DFT results

Calculations on a BaH2TeO2F4(100) slab [#31] (16.4 Å slab) with HISS yield an E_vac − E_CBM of 1.32 eV.

With hybrid DFT (HSE06), we obtain for a CsRbY2Se4(11-20) slab [#187] (6.3 Å slab) an E_vac − E_CBM of 1.96 eV.

With PBEsol+D3(BJ), we obtain for the (100) surface of NaAsS2 [C2/c] (13.2 Å film) an E_vac − E_CBM of 3.61 eV.

With HISS, we obtain for a free-standing 2D crystal of SnTiO3 an E_vac − E_CBM of 2.70 eV.

With r2SCAN+rVV10, we obtain for a LiFeAl2O6(010) slab [#12] (8.4 Å slab) (remark: not the ground state) an E_vac − E_CBM of 5.44 eV.

Calculations on an In2AlN3(100) slab [#119] (10.1 Å slab) with DFT (LDA) yield an E_vac − E_CBM of 4.93 eV.

Calculations on a Rb2VCl4Br2(100) slab [#139] (10.6 Å slab) with HISS yield an E_vac − E_CBM of 5.39 eV.

Calculations on a Bi2OSF2(110) slab [#26] (3.4 Å slab) with hybrid DFT (HSE06) yield an E_vac − E_CBM of 3.75 eV.

With DFT (r2SCAN), we obtain for the (001) surface of Tl2ZnF4 [I4/mmm] (20.7 Å film) an E_vac − E_CBM of 2.10 eV.

Calculations on a Cs2GeBr6(110) slab [#225] (15.1 Å slab) with PBEsol+D3 yield an E_vac − E_CBM of 5.10 eV.

With DFT (r2SCAN), we obtain for the (001) surface of Y2PbTe4 [C2/m] (6.8 Å film) an E_vac − E_CBM of 5.21 eV.

Calculations on an ordered In0.5Ga0.5Bi(110) slab [#122] (6.9 Å slab) with BEEF-vdW yield an E_vac − E_CBM of 4.39 eV.

Calculations on the (11-20) surface of CsSnSb [P63mc] (9.0 Å film) with SCAN+rVV10 yield an E_vac − E_CBM of 2.79 eV.

With hybrid DFT (HSE06), we obtain for a Sn2Se3(001) slab [#62] (14.3 Å slab) an E_vac − E_CBM of 4.53 eV.

Calculations on a free-standing 2D crystal of HfSn2S6 [#162] (1L nanosheet) with DFT (LDA) yield an E_vac − E_CBM of 6.08 eV.

Calculations on a free-standing 2D crystal of MgBi2F12 [#2] (2 ML) with HSE06+D3 yield an E_vac − E_CBM of 7.43 eV.